Task: estimate the PBEsol result for LuZrBi (P4/nmm, no. 129) (remark: without LO-TO splitting).
Answer: top optical phonon 226 cm⁻¹

Task: estimate the SevenNet-l3i5 (machine-learned potential) result for Ni5AuIn2 (I4/mmm, no. 139) (remark: without LO-TO splitting).
Answer: top optical phonon 239 cm⁻¹